Calculated properties

yttrium scandium arsenide (YSc2As3) (space group No. 71) was studied in DFT-r2SCAN, where its heat of formation equals -1.6 eV per atom.